| crystal | space group | method | ρ [g/cc] | energy relative to competing phases [meV atom⁻¹] | cohesive energy (E_coh) [eV atom⁻¹] | density of states at the Fermi energy [per eV per atom] |
|---|---|---|---|---|---|---|
| LuRh6Ge4 | P-6m2 | r2SCAN | 10.74 | -41 | 5.52 | 0.34 |